B3 Mg1 Na1 Sc1 in P-3m1, No. 164 / r²SCAN+rVV10 / cell volume per atom: 13.9 Å³ per atom
Fe2Cr3O12 in P-1 / r²SCAN+U+rVV10 / maximum local magnetic moment: 3.92 Bohr magnetons / μ_0M: 0.00 T / energy change from FM to the most stable non-FM ordering: -8 meV per magnetic atom